CoRuP (Pnma) by r2SCAN meta-GGA => energy of formation -0.49 eV per atom